{"compound": "YAlB4", "space_group": "No. 65", "method": "DFT (r2SCAN)", "volumetric mass density [g/cm³]": 4.32, "energy above the convex hull of competing phases [meV atom⁻¹]": 15, "atomisation energy per atom [eV per atom]": 5.95, "density of states at the Fermi energy [per eV per atom]": 0.11}
{"compound": "BeB2O4", "space_group": "No. 9", "method": "hybrid DFT (HSE06)", "remark": "without LO-TO splitting", "highest optical phonon frequency at Γ [cm^-1]": 1273}
{"compound": "Rb6OI2", "space_group": "No. 225", "method": "r2SCAN+rVV10", "volumetric mass density [g/cm³]": 3.18, "atomisation energy per atom [eV per atom]": 2.26}
{"compound": "CsCdIn3P4", "space_group": "No. 8", "method": "HSEsol", "computed lowest direct bandgap [eV]": 1.13, "volumetric mass density [g/cm³]": 4.89, "energy above the convex hull of competing phases [meV atom⁻¹]": 37}
{"compound": "Tl3NbS4", "space_group": "No. 217", "method": "r2SCAN+rVV10", "volumetric mass density [g/cm³]": 6.22, "energy above the convex hull of competing phases [meV atom⁻¹]": -38, "atomisation energy per atom [eV per atom]": 4.04}
{"compound": "CaNpAl4", "space_group": "No. 216", "method": "DFT (r2SCAN)", "volumetric mass density [g/cm³]": 5.12, "atomisation energy per atom [eV per atom]": 3.81}
{"compound": "Hf2ICl5", "space_group": "No. 38", "method": "r2SCAN+rVV10", "formation energy from the elements [eV per atom]": -1.84}
{"compound": "Re2Be3B", "space_group": "No. 194", "method": "DFT (r2SCAN)", "volumetric mass density [g/cm³]": 12.14, "energy above the convex hull of competing phases [meV atom⁻¹]": 186, "atomisation energy per atom [eV per atom]": 5.68, "density of states at the Fermi energy [per eV per atom]": 0.33}